Calculated properties

Zn3NbAu4 [P4/mmm] was studied in PBEsol+DMFT, where its max. long-lived d moment (PM state) equals 0.154 μ_B, its maximum instantaneous local moment of a d shell equals 1.773 μ_B and its quasiparticle mass enhancement equals 1.070. Mn3Si [Fm-3m] (+1% biaxial strain in the (001) plane) was studied in PBEsol+DMFT, where its max. long-lived d moment (PM state) equals 2.247 μ_B and its maximum instantaneous local moment of a d shell equals 2.715 μ_B. Fe$_{7}$Pt intermetallic [No. 139] was studied in PBEsol+DMFT, where its max. long-lived d moment (PM state) equals 2.230 μ_B and its maximum instantaneous local moment of a d shell equals 2.589 μ_B. Within PBEsol+DMFT, NbCo$_{3}$NiAg intermetallic [No. 9] is found to have a max. long-lived d moment (PM state) of 0.436 μ_B, a maximum instantaneous local moment of a d shell of 1.760 μ_B and a quasiparticle mass enhancement of 1.679. Within PBEsol+DMFT, PdPtZnTe$_{6}$ (palladium platinum zinc telluride) [No. 149] (in the unit cell of PdPtNiTe$_{6}$) is found to have a max. long-lived d moment (PM state) of 0.041 μ_B, a maximum instantaneous local moment of a d shell of 0.802 μ_B and a quasiparticle mass enhancement of 1.008. Within PBEsol+DMFT, LiY$_{2}$RuO$_{6}$ (lithium yttrium ruthenium oxide) [No. 12] (at 10 gigapascals) is found to have a max. long-lived d moment (PM state) of 2.271 μ_B and a maximum instantaneous local moment of a d shell of 2.598 μ_B. ZnNi5 [P6/mmm] was studied in PBEsol+DMFT, where its max. long-lived d moment (PM state) equals 0.415 μ_B, its maximum instantaneous local moment of a d shell equals 1.023 μ_B and its quasiparticle mass enhancement equals 2.453. BaNbP$_{2}$O$_{8}$ [No. 164] (shear strain of +3.38% between the [0001] and [1$\bar{1}$00] directions) was studied in PBEsol+DMFT, where its max. long-lived d moment (PM state) equals 0.889 μ_B and its maximum instantaneous local moment of a d shell equals 1.490 μ_B. Within PBEsol+DMFT, La$_{2}$NiCuGe$_{2}$ (lanthanum nickel copper germanide) [No. 187] (biaxial ε$_{∥}$ = -1%, (0001) plane) is found to have a max. long-lived d moment (PM state) of 0.058 μ_B, a maximum instantaneous local moment of a d shell of 1.022 μ_B and a quasiparticle mass enhancement of 1.104. ZrNiAs (zirconium nickel arsenide) [No. 63] (biaxial ε$_{∥}$ = -0.8%, (001) plane) was studied in PBEsol+DMFT, where its max. long-lived d moment (PM state) equals 0.066 μ_B, its maximum instantaneous local moment of a d shell equals 1.042 μ_B and its quasiparticle mass enhancement equals 1.105. Co6PtNi [Pmm2] was studied in PBEsol+DMFT, where its max. long-lived d moment (PM state) equals 0.978 μ_B, its maximum instantaneous local moment of a d shell equals 1.686 μ_B and its quasiparticle mass enhancement equals 2.378. Within PBEsol+DMFT, NiSbSe$_{4}$ [No. 12] (at 1 gigapascals) is found to have a max. long-lived d moment (PM state) of 0.209 μ_B, a maximum instantaneous local moment of a d shell of 1.103 μ_B and a quasiparticle mass enhancement of 1.180. Within PBEsol+DMFT, V$_{3}$FeAl$_{2}$C$_{2}$ (vanadium iron aluminum carbide) [No. 156] (biaxial ε$_{∥}$ = +2%, (0001) plane) is found to have a max. long-lived d moment (PM state) of 1.007 μ_B, a maximum instantaneous local moment of a d shell of 1.945 μ_B and a quasiparticle mass enhancement of 1.898. Within PBEsol+DMFT, V$_{6}$NiGa intermetallic [No. 200] is found to have a max. long-lived d moment (PM state) of 0.401 μ_B, a maximum instantaneous local moment of a d shell of 1.927 μ_B and a quasiparticle mass enhancement of 1.433. Within PBEsol+DMFT, VWTa2Se8 [P3m1, #156] (using the Ta2WVS8 cell parameters) is found to have a max. long-lived d moment (PM state) of 0.533 μ_B, a maximum instantaneous local moment of a d shell of 1.867 μ_B and a quasiparticle mass enhancement of 1.186. Li$_{14}$MnCuO$_{9}$ (lithium manganese copper oxide) [No. 143] (biaxial ε$_{∥}$ = +1%, (0001) plane) was studied in PBEsol+DMFT, where its max. long-lived d moment (PM state) equals 4.695 μ_B and its maximum instantaneous local moment of a d shell equals 4.724 μ_B. VPd4Au3 [Fmmm] (-1% biaxial strain in the (001) plane) was studied in PBEsol+DMFT, where its max. long-lived d moment (PM state) equals 2.174 μ_B and its maximum instantaneous local moment of a d shell equals 2.670 μ_B. Within PBEsol+DMFT, FePd2Ni [P2/m] is found to have a max. long-lived d moment (PM state) of 2.833 μ_B and a maximum instantaneous local moment of a d shell of 2.963 μ_B. Ir$_{5}$CoAl$_{4}$ intermetallic [No. 123] (+1% biaxial strain in (001), no Poisson relaxation) was studied in PBEsol+DMFT, where its max. long-lived d moment (PM state) equals 1.852 μ_B and its maximum instantaneous local moment of a d shell equals 2.021 μ_B. RhPt8 [I4/mmm] was studied in PBEsol+DMFT, where its max. long-lived d moment (PM state) equals 0.324 μ_B, its maximum instantaneous local moment of a d shell equals 1.315 μ_B and its quasiparticle mass enhancement equals 1.065. Within PBEsol+DMFT, Ru$_{3}$Co$_{2}$Rh$_{3}$ intermetallic [No. 25] is found to have a max. long-lived d moment (PM state) of 0.659 μ_B, a maximum instantaneous local moment of a d shell of 1.640 μ_B and a quasiparticle mass enhancement of 1.553. L10 NiPt [No. 123] was studied in PBEsol+DMFT, where its max. long-lived d moment (PM state) equals 0.324 μ_B, its maximum instantaneous local moment of a d shell equals 1.065 μ_B and its quasiparticle mass enhancement equals 1.637. CrCo$_{2}$Te$_{4}$ (chromium cobalt telluride) [No. 12] was studied in PBEsol+DMFT, where its max. long-lived d moment (PM state) equals 3.145 μ_B and its maximum instantaneous local moment of a d shell equals 3.433 μ_B. Mn3Co2PtNi2 [Fmm2] (-1.2% biaxial strain in the (001) plane) was studied in PBEsol+DMFT, where its max. long-lived d moment (PM state) equals 3.132 μ_B and its maximum instantaneous local moment of a d shell equals 3.391 μ_B.